DFT results

Formula, Symmetry, System, Theory, Calculated HOMO-LUMO gap [eV]
hexagonal lutetium(III) hydride, -, "Zr_{Lu} defect, 1/6 substitution", PBEsol, 0.000
monoclinic ordered Ta₀.₅Nb₀.₅P, C2, "neutral V_{P} defect (site 3 of 4), periodic cell with 36 atoms", r²SCAN, 0.000